Calculated properties

Sr₂Pd₄Zn₅ [Fmmm]
functional: r2SCAN meta-GGA
lattice parameter a: 5.514 Å
lattice parameter b: 9.793 Å
cell parameter along the c axis: 15.89 Å

La₂Pt₃Sn [P6₃/mmc], substitutional antimony impurity at the tin site (Sb_Sn), substitution level 1/6
functional: DFT (PBEsol)
substitution energy: -0.51 eV

Sr₂Cu₂ZnO₂S₂ [I4/mmm], (100) slab, film 7.9 angstroms in thickness
functional: HSE06 hybrid DFT
valence band maximum below the vacuum level: 4.74 eV

Rh2AgZn3 [P4/mmm], neutral Rh vacancy, 24-atom cell, from the pure elements
functional: MACE-MPA-0 (machine-learned potential)
formation energy E_f: 0.97 eV

CaMgBi [I4/mmm], (100) slab, film 6.8 angstroms in thickness
functional: PET-OMat-S (machine-learned potential)
surface formation energy: 0.66 J/m²

BaGaP₂O₈ [P-3], substitutional carbon impurity at the phosphorus site (C_P), substitution level 1/6
functional: r²SCAN+SOC
density of states within about 0.4 eV of the Fermi energy: 0.650 states/eV per atom

Hf₂Nb₃C₂N₃ [C2/m]
functional: PET-OMAD-S (machine-learned potential)
frequency of the lowest Γ-point optical mode (negative values denote imaginary frequencies): 101.4 cm^-1

BeAg₂GeSe₄ [I-4], substitutional sulfur impurity at the selenium site (S_Se), substitution level 1/16
functional: HSE06 hybrid DFT
calculated largest spacing between adjacent energy levels near the Fermi level: 1.746 eV
calculated E_gap (HOMO-LUMO): 1.746 eV

ordered AlAs₀.₅Sb₀.₅ [Cm]
functional: MS-PBEl
density of states within about 0.4 eV of the Fermi energy: 0.294 states/eV per atom

Pt₈In₂P [Cmmm], substitutional silver impurity at the indium site (Ag_In), substitution level 1/6
functional: r2SCAN meta-GGA
substitution energy: 2.06 eV

Hf3Zr2S8Te2 [Cm], sheet, 1 layer
functional: rVV10
calculated bandgap: 0.00 eV

VCu2 [Immm]
functional: BEEF-vdW
density of states within about 0.4 eV of the Fermi energy: 0.962 states/eV per atom

ZrAg₂In [Fm-3m]
functional: PET-OMAD-S (machine-learned potential)
enthalpy of formation: -0.18 eV per atom

WTi₂SiC₄ [Pm], neutral silicon self-interstitial (Siᵢ), supercell size: 32 atoms, reference: pure elements
functional: PET-OMAD-S (machine-learned potential)
formation energy E_f: 0.42 eV

SrIr₂SnSb [P4/nmm], (100) slab, film 8.8 angstroms in thickness
functional: vdW-DF-cx
remark: doubtful: it includes the strain energy of another functional's geometry
surface formation energy: 1.24 J/m²

Pd2AgSb [Fm-3m], (110) surface, 6.8 Å film
functional: AM05
calculated bandgap: 0.00 eV

ScRhGaAl₄ [P4/mmm]
functional: AM05
density of states within about 0.4 eV of the Fermi energy: 0.293 states/eV per atom

Ca3Ag2 [P4/mbm]
functional: PET-OMat-S (machine-learned potential)
volume: 29.3 Å³ per atom

SrCuInS₃ [P2₁/m], (001) slab, film 8.1 angstroms in thickness
functional: HSE06 hybrid DFT
surface formation energy: 0.38 J/m²

RbMgSbBr₆ [P312], (11-20) slab, film 3.5 angstroms in thickness
functional: PBEsol+D3
remark: doubtful: the cell's symmetry or starting geometry may have kept it from a lower structure
calculated minimum direct band gap: 2.161 eV

Ti4H3F5 [P-43m]
functional: DFT-LDA
enthalpy of formation: -1.85 eV per atom

gallium selenide [P-6m2], substitutional rhodium impurity at the gallium site (Rh_Ga) (site 1 of 2), substitution level 1/16
functional: rVV10
remark: doubtful
total spin magnetic moment of the cell: 0.222 μ_B
highest spin magnetic moment among all atomic sites: 0.132 μ_B

Ba₂AgSi [R3m], (11-20) slab, film 4.6 angstroms in thickness
functional: r²SCAN+SOC
remark: doubtful: it includes the strain energy of another functional's geometry
surface formation energy: 0.54 J/m²

HfRh₂Ag [P4/mmm], neutral vacancy on the silver sublattice (V_Ag), supercell size: 32 atoms, reference: pure elements
functional: HSE06 hybrid DFT
remark: doubtful: it includes the strain energy of another functional's geometry
formation energy E_f: 1.93 eV

Hf₃Co [Cmcm]
functional: SevenNet-l3i5 (machine-learned potential)
volume: 19.2 Å³ per atom

In₂AlGa₂As₄Sb [Cm]
functional: HSE06 hybrid DFT
volume: 26.2 Å³ per atom

Sr₂RhZn [R3m], neutral vacancy on the strontium sublattice (V_Sr) (site 2 of 2), supercell size: 28 atoms, reference: pure elements
functional: r²SCAN+SOC
formation energy E_f: 2.19 eV

La6RhTe2 [P-62m]
functional: mBEEF
remark: doubtful: it includes the strain energy of another functional's geometry
enthalpy of formation: -0.97 eV per atom

Mg2Zn6Se3STe4 [Fmm2]
functional: SevenNet-l3i5 (machine-learned potential)
volume: 27.0 Å³ per atom

Ca₂AlGeAs [P2₁/m], (010) slab, film 4.2 angstroms in thickness
functional: r2SCAN meta-GGA
surface formation energy: 0.90 J/m²

clinopyroxene CaZnGe₂O₆, (001) slab, film 7.9 angstroms in thickness
functional: HISS
calculated minimum direct band gap: 5.492 eV

InAuAs₂ [C2/m], (010) slab, film 7.4 angstroms in thickness
functional: HISS
remark: doubtful
work function Φ: 4.69 eV